{"formula": "Ag4Bi2O5", "sg": "Pnna, orthorhombic", "xc": "r²SCAN", "net magnetization [μB per atom]": 0.0}
{"formula": "Cs2Pd3RhTe6", "sg": "R-3m, rhombohedral", "xc": "r2SCAN+rVV10", "net magnetization [μB per atom]": 0.0}
{"formula": "TlBa2Ta3O10", "sg": "P4/mmm, tetragonal", "xc": "r2SCAN+rVV10", "net magnetization [μB per atom]": 0.0}
{"formula": "2H-WSeS", "sg": "P63mc", "xc": "r2SCAN+rVV10", "net magnetization [μB per atom]": 0.0}
{"formula": "NaAgF4", "sg": "Cmc2_1, orthorhombic", "xc": "r2SCAN+rVV10", "net magnetization [μB per atom]": 0.0}
{"formula": "α-Mg2V2O7", "xc": "HSE06", "net magnetization [μB per atom]": 0.0}
{"formula": "Hg2(BF4)F3", "sg": "R-3, rhombohedral", "xc": "HSE06+D3", "net magnetization [μB per atom]": 0.0}
{"formula": "BeSe", "sg": "R3m, rhombohedral", "xc": "HSE06+D3", "net magnetization [μB per atom]": 0.0}